{"formula": "(-111) face of bare monoclinic ZrO2", "case": "ordered monolayer of the carboxylic acid C12H22O2 (R-COOH → RCOO* + H*, R = undec-10-enyl, H* on a surface anion), coverage 2.25 molecules nm⁻², 1 per surface cell", "xc": "BEEF-vdW on rev-vdW-DF2 geometries", "remark": "this kind of calculation missed its lab check; such changes were mostly too negative", "surface-dipole contribution to the work function change on coating (vacuum-level step, no band bending) [eV]": -1.06}
{"formula": "rutile TiO2, clean (110) surface", "case": "ordered monolayer of the sulfonic acid C8H18O3S (R-SO3H → RSO3* + H*, R = octyl, H* on a surface anion), coverage 2.61 molecules nm⁻², 1 per surface cell", "xc": "r²SCAN+rVV10 on rev-vdW-DF2 geometries", "remark": "this kind of calculation missed its lab check; sensitive to the slab's thickness; such changes were mostly too negative", "surface-dipole contribution to the work function change on coating (vacuum-level step, no band bending) [eV]": -1.09}
{"formula": "unfunctionalized NiAl(110)", "case": "ordered monolayer of the thiol C12H10S (R-SH → RS* + ½ H2, R = biphenyl-4-yl), coverage 4.33 molecules nm⁻², 2 per surface cell", "xc": "rev-vdW-DF2", "remark": "this kind of calculation missed its lab check; such changes were mostly too negative", "change in work function after coating (Δφ) [eV]": -1.43}
{"formula": "unfunctionalized AlN(10-10)", "case": "ordered monolayer of the carboxylic acid C13H10O2 (R-COOH → RCOO* + H*, R = biphenyl-4-yl, H* on a surface anion), coverage 4.32 molecules nm⁻², 2 per surface cell", "xc": "r²SCAN+rVV10 on rev-vdW-DF2 geometries", "remark": "this kind of calculation missed its lab check; such changes were mostly too negative", "surface-dipole contribution to the work function change on coating (vacuum-level step, no band bending) [eV]": -1.39}
{"formula": "bare Ta(110)", "case": "ordered monolayer of the thiol C18H38S (R-SH → RS* + ½ H2, R = octadecyl), 4.35 molecules per nm², 1 per cell", "xc": "r²SCAN+rVV10 on rev-vdW-DF2 geometries", "remark": "this kind of calculation missed its lab check; such changes were mostly too negative", "change in work function after coating (Δφ) [eV]": -2.59}
{"formula": "unmodified silver (111)", "case": "ordered monolayer of the alcohol C12H26O (R-OH → RO* + ½ H2, R = dodecyl), coverage 4.63 molecules nm⁻², 1 per surface cell", "xc": "rev-vdW-DF2", "remark": "this kind of calculation missed its lab check; such changes were mostly too negative", "change in work function after coating (Δφ) [eV]": -0.87}
{"formula": "unmodified platinum (111)", "case": "ordered monolayer of the carboxylic acid C9H18O2 (R-COOH → RCOO* + ½ H2, R = octyl), coverage 3.75 molecules nm⁻², 1 per surface cell", "xc": "r²SCAN+rVV10 on rev-vdW-DF2 geometries", "remark": "this kind of calculation missed its lab check; such changes were mostly too negative", "change in work function after coating (Δφ) [eV]": -1.83}
{"formula": "unfunctionalized ZrN(100)", "case": "ordered monolayer of the amine C8H19N (R-NH2 → RNH2*, R = octyl), coverage 3.18 molecules nm⁻², 1 per surface cell", "xc": "BEEF-vdW on rev-vdW-DF2 geometries", "remark": "this kind of calculation missed its lab check; such changes were mostly too negative; its size may be too small, as electrons can leak through the layer", "change in work function after coating (Δφ) [eV]": -0.75}
{"formula": "4H-polytype SiC(0001) with every topmost Si atom bearing one OH", "case": "ordered monolayer of the aminosilane C15H35NOSi (O-H* + R-SiMe2(NMe2) → O-SiMe2R* + HNMe2, R = 11-hydroxyundecyl), coverage 3.05 molecules nm⁻², 1 per surface cell", "xc": "r²SCAN+rVV10 on rev-vdW-DF2 geometries", "remark": "this kind of calculation missed its lab check; on the hexagonally stacked one of this polytype's two terraces; such changes were mostly too negative; the uncoated slab has two close forms, which differ in work function", "surface-dipole contribution to the work function change on coating (vacuum-level step, no band bending) [eV]": -0.31}
{"formula": "bare rutile SnO2(110)", "case": "ordered monolayer of the sulfonic acid C4H10O3S (R-SO3H → RSO3* + H*, R = butyl, H* on a surface anion), 4.66 molecules per nm², 2 per cell", "xc": "rev-vdW-DF2", "remark": "this kind of calculation missed its lab check; sensitive to the slab's thickness; such changes were mostly too negative; not every molecule is bonded to the surface", "surface-dipole contribution to the work function change on coating (vacuum-level step, no band bending) [eV]": -0.65}
{"formula": "bare CoSi2(111), ending in a Si-Co-Si trilayer", "case": "ordered monolayer of the phosphonic acid C12H27O3P (R-PO(OH)2 → RPO3H* + ½ H2, R = dodecyl), coverage 4.1 molecules nm⁻², 2 per surface cell", "xc": "BEEF-vdW on rev-vdW-DF2 geometries", "remark": "this kind of calculation missed its lab check; such changes were mostly too negative; a proton has passed between the heads, so the equation gives their average form; includes a rearrangement of the surface", "change in work function after coating (Δφ) [eV]": -3.07}
{"formula": "unmodified ruthenium (0001)", "case": "ordered monolayer of the phosphonic acid C12H27O3P (R-PO(OH)2 → RPO3H* + ½ H2, R = dodecyl), coverage 3.97 molecules nm⁻², 1 per surface cell", "xc": "rev-vdW-DF2", "remark": "this kind of calculation missed its lab check; such changes were mostly too negative", "change in work function after coating (Δφ) [eV]": -2.59}
{"formula": "unmodified molybdenum (110)", "case": "ordered monolayer of the phosphonic acid C7H9O3P (R-PO(OH)2 → RPO3H* + ½ H2, R = benzyl), coverage 4.09 molecules nm⁻², 2 per surface cell", "xc": "BEEF-vdW on rev-vdW-DF2 geometries", "remark": "this kind of calculation missed its lab check; such changes were mostly too negative", "change in work function after coating (Δφ) [eV]": -1.66}
{"formula": "unmodified copper (110)", "case": "ordered monolayer of the thiol C18H38S (R-SH → RS* + ½ H2, R = octadecyl), coverage 3.72 molecules nm⁻², 1 per surface cell", "xc": "BEEF-vdW on rev-vdW-DF2 geometries", "remark": "this kind of calculation missed its lab check; without the metal adatoms that real thiolates bind; such changes were mostly too negative; a thicker slab binds a little more weakly", "change in work function after coating (Δφ) [eV]": -0.52}
{"formula": "alpha-phase Al2O3 with a clean exposed (1-102) plane", "case": "ordered monolayer of the thiol C8H18S (R-SH → RS* + H*, R = octyl, H* on a surface anion), coverage 4.11 molecules nm⁻², 1 per surface cell", "xc": "optB88-vdW on rev-vdW-DF2 geometries", "remark": "this kind of calculation missed its lab check; such changes were mostly too negative", "surface-dipole contribution to the work function change on coating (vacuum-level step, no band bending) [eV]": 0.24}
{"formula": "bare WC(0001), ending in W", "case": "ordered monolayer of the amine C4H11N (R-NH2 → RNH2*, R = butyl), coverage 3.9 molecules nm⁻², 2 per surface cell", "xc": "optB88-vdW on rev-vdW-DF2 geometries", "remark": "this kind of calculation missed its lab check; such changes were mostly too negative; noisy by about 0.05 eV", "change in work function after coating (Δφ) [eV]": -2.55}
{"formula": "adsorbate-free wurtzite-structure ZnO(10-10)", "case": "ordered monolayer of the carboxylic acid C12H22O2 (R-COOH → RCOO* + H*, R = undec-10-enyl, H* on a surface anion), coverage 3.98 molecules nm⁻², 2 per surface cell", "xc": "optB88-vdW on rev-vdW-DF2 geometries", "remark": "this kind of calculation missed its lab check; such changes were mostly too negative", "surface-dipole contribution to the work function change on coating (vacuum-level step, no band bending) [eV]": -0.21}
{"formula": "bare tetragonal SrTiO3(001), SrO-ended", "case": "ordered monolayer of the sulfonic acid C12H26O3S (R-SO3H → RSO3* + H*, R = dodecyl, H* on a surface anion), coverage 2.2 molecules nm⁻², 2 per surface cell", "xc": "BEEF-vdW on rev-vdW-DF2 geometries", "remark": "this kind of calculation missed its lab check; such changes were mostly too negative", "surface-dipole contribution to the work function change on coating (vacuum-level step, no band bending) [eV]": 0.96}
{"formula": "unmodified nickel (111)", "case": "ordered monolayer of the phosphonic acid C11H25O4P (R-PO(OH)2 → RPO3H* + ½ H2, R = 11-hydroxyundecyl), coverage 3.85 molecules nm⁻², 1 per surface cell", "xc": "optB88-vdW on rev-vdW-DF2 geometries", "remark": "this kind of calculation missed its lab check; such changes were mostly too negative; noisy by about 0.05 eV", "change in work function after coating (Δφ) [eV]": -1.62}
{"formula": "bare RuAl(110)", "case": "ordered monolayer of the sulfonic acid C12H26O3S (R-SO3H → RSO3* + ½ H2, R = dodecyl), 3.19 molecules per nm², 2 per cell", "xc": "r²SCAN+rVV10 on rev-vdW-DF2 geometries", "remark": "this kind of calculation missed its lab check; r2SCAN+rVV10's magnetism here may be an artefact; such changes were mostly too negative", "change in work function after coating (Δφ) [eV]": -0.85}
{"formula": "unmodified rhodium (111)", "case": "ordered monolayer of the carboxylic acid C12H24O2 (R-COOH → RCOO* + ½ H2, R = undecyl), coverage 5.36 molecules nm⁻², 1 per surface cell", "xc": "r²SCAN+rVV10 on rev-vdW-DF2 geometries", "remark": "this kind of calculation missed its lab check; such changes were mostly too negative", "change in work function after coating (Δφ) [eV]": -1.69}
{"formula": "bare hexagonal La2O3(0001)", "case": "ordered monolayer of the amine C4H11N (R-NH2 → RNH2*, R = butyl), 4.99 molecules per nm², 2 per cell", "xc": "r²SCAN+rVV10 on rev-vdW-DF2 geometries", "remark": "this kind of calculation missed its lab check; such changes were mostly too negative", "surface-dipole contribution to the work function change on coating (vacuum-level step, no band bending) [eV]": -1.44}
{"formula": "unmodified iridium (111)", "case": "ordered monolayer of the thiol C12H10S (R-SH → RS* + ½ H2, R = biphenyl-4-yl), coverage 4.49 molecules nm⁻², 2 per surface cell", "xc": "r²SCAN+rVV10 on rev-vdW-DF2 geometries", "remark": "this kind of calculation missed its lab check; such changes were mostly too negative", "change in work function after coating (Δφ) [eV]": -2.18}
{"formula": "unfunctionalized Cu2O(111)", "case": "ordered monolayer of the carboxylic acid C7HF5O2 (R-COOH → RCOO* + H*, R = pentafluorophenyl, H* on a surface anion), coverage 2.15 molecules nm⁻², 2 per surface cell", "xc": "rev-vdW-DF2", "remark": "this kind of calculation missed its lab check; such changes were mostly too negative; a non-stoichiometric surface may be more stable; protons moved, so the layer isn't quite the equation's product; includes a rearrangement of the surface", "surface-dipole contribution to the work function change on coating (vacuum-level step, no band bending) [eV]": 0.14}